DFT results

HSE06 on r²SCAN+rVV10 geometries run on monolayer GaSe on a polar monolayer of α-In2Se3-type In2Te3, 2×2 on √3×√3 cells, rotated by 30°, the polar layer strained to fit, as the polar layer's dipole switches from away from GaSe to toward it (remark: not checked against measurements) finished: CBO change (GaSe minus polar layer) = -0.914 eV, shift in mean atomic-site electrostatic potential of GaSe with respect to that of the polar layer = 0.978 V